Compound	Symmetry	System	Theory	Remark	Result
Au(111) slab, initially bare, with F surface coverage of 4.6 atoms per square nanometre	-	removal of one surface atom as AuF3(g), 0.87 nm² cell	r2SCAN+rVV10	not checked against measurements; an upper bound	E_removal (easiest site found, any ligands from the surface) 4.47 eV
amorphous ternary oxide containing gallium and zinc in a mole ratio of 1 to 5	-	Zn atom (bonded to 4 O; 3.86 Å from the defect) at an O vacancy holding two H (charge +2; as one H on metal and a hydroxyl; the missing O was bonded to 4 Zn; nearest metals Zn at 1.9 Å, Zn at 1.9 Å, Zn at 2.3 Å, Zn at 2.9 Å and Zn at 3.1 Å)	HSE06 on r2SCAN geometries	such values missed their lab check; a learned potential made the glass	⁶⁷Zn quadrupole coupling C_Q (eQV_zz/h) 20.9 MHz
AlP (F-43m) with S on 6.25% of the P sites (1.5×10²¹ cm⁻³)	-	periodic array of neutral dopants, at the undoped r2SCAN lattice	r2SCAN meta-GGA	not checked against measurements	Δ(EF − E_CBM) on switching on spin-orbit coupling for the pristine host in the rigid-band approximation (RBA) at the same n-type carrier density 0.000 eV
•As(Ga2As) dangling bond near the Al2O3/GaAs(001) interface with As termination	-	1.2 Å into the GaAs from interface 1, the upper As-terminated (001) face of GaAs against Al2O3, total charge 0, reaction: As• + HF → As-F + H	HISS	one path at one site in one model; the dangling bond's spin starts on another atom; the released atom ends up bonded, not free; an end point may not be fully relaxed; more than one step, with one saddle converged; the path dips below its start; not checked against measurements	Ea,fwd 2.23 eV
tetragonal PbTiO3	P4mm	Cd on Pb's site	HSE06 hybrid DFT	-	minimum Cd–O interatomic distance in charge state 0 2.37 Å; Cd off-site displacement, q = 0 0.18 Å
w-AlN	-	Sc_Al–Ti_Al center, charge -1, spin 1, about Cs symmetry, nucleus: Ti with 4 N at 2.03 to 2.22 Å, part of the defect and with the most spin	DD-PBE0 on HSE06 geometries	transition-metal guests' couplings missed their lab check; the orbital term is left out, and may be large	axial component of the ⁴⁷Ti hyperfine tensor, (A∥ − a_iso)/2 -4.84 MHz
bilayer of a-HfO2 on top of a-InGaZn4O7	-	O vacancy (charge 0; 2.0 Å into the amorphous InGaZn4O7 from the interface; nearest its centre are Zn at 1.6 Å, Ga at 2.0 Å and Zn at 2.0 Å) in a stack	PBEsol on HSE06 geometries	atoms' shifts narrowly missed their lab check; one small model of the interface; includes a wider rearrangement of the stack; atoms move off their sites	In 3d ΔBE due to the defect (initial state, single atom, r = 3.6 Å from the defect centre) 0.11 eV; defect-induced initial-state O 1s binding-energy shift for one atom 3.6 Å from the defect center (3rd highest value among 3 site types at that distance) -0.83 eV; defect-induced chemical shift of the oxygen 1s binding energy (initial state, one atom, 2nd highest value among 3 environments at 3.6 Å from the defect centre) -0.06 eV; defect-induced O 1s core-level binding energy shift (initial-state approximation, single atom at 3.6 Å from the defect centre, highest-valued of 3 groups there) 0.03 eV
amorphous ternary oxide containing indium and zinc in a mole ratio of 1 to 3	-	O atom (bonded to 1 In and 3 Zn; 3.48 Å from the defect) at an O vacancy with one H 3.9 Å away (charge -1; as H on metal; the missing O was bonded to 1 In and 3 Zn; the metals nearest to the vacant site are Zn at 1.5 Å, Zn at 1.7 Å, Zn at 1.8 Å, Zn at 2.6 Å and Zn at 2.9 Å)	HSE06 on r2SCAN geometries	such values missed their lab check; a learned potential made the glass; metals trap two of the electrons, and in HSE06 such forms are almost never as stable as charge +1; the sign means little, as η is near 1	electric quadrupole coupling constant C_Q of the O-17 nucleus 2.23 MHz
TiAlN2	I41/amd	Br trapped at a vacancy of Al, Br next to 6 N and 3 Ti and 1 Al, one Ti atom moved from its own site to a site of Al, including the vacancy's formation, Br taken from Br2 gas, removed Al referred to the pure element	RPBE on rescaled r2SCAN geometries	not checked against measurements	heat of solution without zero-point correction 8.37 eV; heat of solution with the ZPE correction calculated in r2SCAN 8.41 eV
zinc-blende InP	F-43m	Sb_i defect, in the lowest form on its migration path	r2SCAN meta-GGA	a rival form or path lies close; this method missed its lab check	relaxation volume of the defect with charge +3, electron chemical potential at the VBM 41.2 Å³; relaxation volume ΔV_rel of the +3 charge state, Fermi energy at the conduction band edge 82.3 Å³
Al2SbAs	P-4m2	Ta_i defect, an ordered alloy, with the pure elements as reservoirs	r2SCAN+rVV10 with HSE06 band edges	a lower state may be missing; not checked against measurements	defect formation enthalpy with the Fermi energy at midgap 2.77 eV; defect charge state q (EF at midgap) 2 e
H interstitial in amorphous Sn-Zn-O (Sn:Zn = 1:2)	-	mean over sites	HISS	a learned potential made the glass; not checked against measurements; some of its traps are shallow in r2SCAN, and may ionise in a larger cell	formation energy difference ΔEf (OH adjacent to two trapped electrons − hydride, q = -1) -0.60 eV
reaction of S(O)2(OH)(OOH) with Ge(OH)(GeH3)3 in water to give H2SO4 and Ge(OH)(GeH3)2(OGeH3)	-	undissociated molecules at 1 mol/L in pure water, no explicit solvent	DLPNO-CCSD(T)/CBS//B3LYP-D4 plus ωB97M-V/SMD solvation	checked against only a few measurements	Gibbs free energy of reaction at 25 °C -388.6 kJ mol⁻¹
HfC	Fm-3m	dissolved W, rich limits set by the pure elements or spontaneous vacancies, ignoring other compounds	PBEsol on r2SCAN geometries	not checked against measurements	equilibrium activation energy for diffusion by the interstitial mechanism, relative to its most stable site (Hf-rich limit) 10.32 eV; equilibrium activation energy for diffusion by the interstitial mechanism, relative to its most stable site (C-rich limit) 11.54 eV
zircon-type HfSiO4	-	La_Hf–P_Si center, charge -1, spin 1/2, about C1 symmetry, nucleus: O with 1 P at 1.67 Å and 2 Hf at 2.07 to 2.21 Å, 1.67 Å from the atom with the most spin	r2SCAN on HSE06 geometries	this charge is never the stable one	¹⁷O CQ -3.94 MHz; net spin within the atom's Voronoi cell 0.160 electrons
Al3Ti	I4/mmm	interstitial sulfur (S_i) diffusion, in the fastest direction, within the (001) plane, under 1 bar of S2, as if the solution stayed dilute and no compound formed	PBEsol + harmonic transition-state theory on rescaled r2SCAN geometries and vibrations	not checked against measurements; one saddle of the network is mostly a move of host atoms, with an assumed prefactor	common logarithm of the permeability coefficient in atoms per metre per second at 100 °C -4.8; common logarithm of the permeability coefficient in atoms per metre per second at 400 °C 4.9; common logarithm of the permeability coefficient in atoms per metre per second at 800 °C 9.4
gas-phase reaction RhF3 → RhF2 + F	-	-	a collision-limit estimate on CCSD(T)//PBE0-D3(BJ)	not checked against measurements; the program warned about an electronic state	upper bound on log10(k∞/s⁻¹) at 200 °C -10.5; upper bound on log10(k∞/s⁻¹) at 300 °C -5.9; upper bound on log10(k∞/s⁻¹) at 400 °C -2.7
amorphous ternary oxide containing indium and gallium in a mole ratio of 1 to 2	-	H atom (neighbours Ga at 1.68 Å (which has 3 O), Ga at 1.97 Å (4 O); nearest O at 2.64 and 2.72 Å) at an O vacancy holding two H (charge +2; as one H on metal and a hydroxyl; the missing O was bonded to 3 Ga; nearest metals Ga at 2.0 Å, Ga at 2.1 Å, Ga at 2.3 Å, Ga at 2.8 Å and Ga at 3.1 Å)	LAK on r2SCAN geometries	such values missed their lab check, which had only other elements; a learned potential made the glass	²H quadrupole coupling constant C_Q 0.062 MHz; EFG asymmetry parameter η 0.17
bixbyite In2O3	Ia-3	Al_In–N_O center, charge +2, C1 symmetry, further mode above the host's phonon bands: the only one, largest on an O with 4 In as neighbours	r2SCAN meta-GGA	-	harmonic wavenumber 647 cm⁻¹
reaction Ru(EtCp)(dmpd)* → Ru(cyclo[C(CHCH3)CHCHCHCH])(dmpd)* + H* on Ru(0001) precovered with 7.5 CO per nm²	-	1.59 nm² cell, dmpd: 2,4-dimethylpentadienyl	optB88-vdW//rev-vdW-DF2	the same calculation in rev-vdW-DF2 missed its lab check on clean surfaces' barriers	ETS − EIS, with the adsorbed reactant as initial state 0.46 eV; change in transition-state energy from the clean surface, with both energies relative to the gas -0.21 eV
Hf + Hg system (two neutral atoms in free space)	-	lowest electronic state found, the interaction energy over the bare nuclei's repulsion	scalar-relativistic r2SCAN	not checked against measurements; lacks spin-orbit coupling, which matters here	screening function Φ(R = 1.1 Å) 0.00262; screening function Φ(R = 1.2 Å) 0.00184; screening function Φ(R = 1.3 Å) 0.00130; screening function Φ(R = 1.4 Å) 0.000923; screening function Φ(R = 1.5 Å) 0.000659; screening function Φ(R = 1.6 Å) 0.000472
Ta	Im-3m	Pd on Ta's site at the 1/2⟨111⟩ 71° mixed dislocation, Burgers vector 1/2⟨111⟩, line along ⟨111⟩, glide plane (110), one defect per 8.5 Å of line	r2SCAN on PBEsol geometries	this method missed its lab check	Eb to the dislocation, positive if attractive 0.40 eV
substitutional Pd at the Ni site 4.2 Å below the Al/Ni-terminated NiAl(110) surface	-	-	rev-vdW-DF2	this method missed its lab check on pure metals	substitution energy of Pd for Ni relative to solid Pd and ferromagnetic bulk Ni -0.18 eV
bare (111)-oriented aluminum surface	-	ordered monolayer of the alkyne C8H6 (R-C≡CH → RCC* + ½ H2, R = phenyl)	r2SCAN+rVV10 on rev-vdW-DF2 geometries	not checked against measurements; a thicker slab binds a little more weakly; a small difference, which magnifies errors	incremental reaction energy per added molecule (3.63 → 4.15 nm⁻², negative if exothermic) -2.2 eV; incremental reaction energy per added molecule (4.15 → 4.84 nm⁻², negative if exothermic) -0.3 eV
one Sr atom on free-standing monolayer 1H-MoSe2 with a vacancy of one Mo and three of its Se neighbours (cut from the upper face)	-	-	r2SCAN+rVV10	not checked against measurements; leaving the opening costs more	activation energy for passing through the sheet from above, starting from the landing site 1.18 eV; through-sheet diffusion barrier from below, starting at the landing site 1.26 eV; energy barrier for passing through the monolayer from its lowest-energy site 1.49 eV
2H-MoS2 (P63/mmc) substitutionally doped with tellurium to 3.7×10²⁰ cm⁻³ (1% of the sulfur sites)	-	bulk layered crystal, periodic array of neutral dopants, at the undoped r2SCAN+rVV10 lattice, no spin-orbit coupling	LAK on r2SCAN+rVV10 geometries	not checked against measurements	host-core-aligned shift of the valence band maximum (VBM) with doping 0.003 eV; Bloch spectral weight of the VB edge 100 %; VBM weight on Te 0.3 %; ΔE_CBM (doped minus undoped, host cores aligned) -0.013 eV; unfolded weight at the conduction band edge Ec 98 %; Te character of the CBM 0.7 %
amorphous MgAl2O4	-	one Ar atom, at one cell's lowest site, centred 2.42 Å from the nearest atom of the undisturbed glass, closest contact Ar to O 2.67 Å, at rest	r2SCAN+rVV10	a learned potential made the glass; bonds of the glass change	net charge on the Ar atom by Bader partitioning -0.06 e; largest atomic displacement u_max (glass atoms only) 0.56 Å; energy cost of deforming the glass 0.38 eV
monoclinic ZrO2(-111) hydroxylated to 4.5 bridging OH nm⁻²	-	ordered monolayer of the aminosilane C12H29NSi (O-H* + R-SiMe2(NMe2) → O-SiMe2R* + HNMe2, R = octyl), 2.25 molecules per nm², 1 per cell	rev-vdW-DF2	not checked against measurements; includes a rearrangement of the surface	reaction energy per molecule relative to the uncoated surface and gas-phase molecules (negative = favorable) -1.44 eV; area-normalised energy of reaction between the uncoated substrate and the vapour (negative when exothermic) -3.2 eV/nm²
In-Ga-Zn oxide (amorphous, 1:3:6 metal atomic ratio)	-	O atom (bonded to 1 In, 1 Ga and 1 Zn at 1.81 to 2.13 Å), defect-free, quenched sample 5	LAK on r2SCAN geometries	such values missed their lab check; a learned potential made the glass; the sign means little, as η is near 1	electric quadrupole coupling constant C_Q of the O-17 nucleus -3.63 MHz
reaction Ti(C2H5)CpCl2* → TiCpCl2* + C2H5* on Al-terminated γ-TiAl(110)	-	-	rev-vdW-DF2	this method missed its lab check; the program warned about an electronic state	ETS − EIS, with the adsorbed reactant as initial state 0.72 eV
amorphous In-Ga-Zn oxide (In:Ga:Zn = 2:1:3)	-	O atom (bonded to 1 In, 1 Ga and 2 Zn; 3.62 Å from the defect) at an O vacancy holding one H (charge -1; as H on metal; the missing O was bonded to 1 In and 3 Zn; nearest metals In at 1.6 Å, Zn at 2.0 Å, Zn at 2.0 Å, Zn at 2.2 Å and Zn at 3.1 Å)	r2SCAN meta-GGA	not checked against measurements; a learned potential made the glass; it may ionize in a larger cell; metals trap two of the electrons, and in HSE06 such forms are almost never as stable as charge +1; without the cell's charged background, about 0.2 eV higher per unit of positive charge; with the core hole its sign may differ	initial-state contribution to the O 1s binding energy shift from the average over O atoms in the defect-free film -0.74 eV; initial-state O 1s core-level binding energy shift relative to the same atom in the defect-free structure -0.06 eV
Ni2Si	Pnma	vacancy-mediated cadmium diffusion, on Ni's site, paired with a vacancy of Ni, axes b < a < c	RPBE on r2SCAN geometries	not checked against measurements	solute–vacancy binding energy (positive = attractive) 0.33 eV